Calculated properties

Within r2SCAN+rVV10, the 155Gd Mössbauer parameters of Gd2SiI2 (space group P-3m1) is found to have a Gd IS (vs. SmPd3 source) of 0.51 mm/s, a quadrupole coupling eQV_zz at the Gd site of 0.06 mm/s, a Vzz(Gd) of 0.132 ×10²¹ V/m² and an asymmetry parameter of the electric field gradient at Gd of 0.70.
CsRb2MnBr5 (space group I4/mcm) was studied in r2SCAN + SOC, where its magnetic anisotropy energy density equals -0.042 MJ/m³ and its magnetic anisotropy energy (MAE) equals -0.083 meV per magnetic atom.
Within r2SCAN, LaCeRu2Sn2 (space group Cm) is found to have an electron occupation of the 5d subshell per lanthanum atom of 2.2, an occupied La 5d band center relative to the Fermi level of -2.46 eV, an electron occupation of the 4f subshell per lanthanum atom of 0.3, an occupied La 4f band center relative to the Fermi level of -1.62 eV, an electron occupation of the 5d subshell per cerium atom of 2.4 and an occupied Ce 5d band center relative to the Fermi level of -2.62 eV.
Within r2SCAN, CoNi2Zn (space group Pmmm) is found to have an electronic density of states at the Fermi level N(EF) of 0.72 per eV per atom.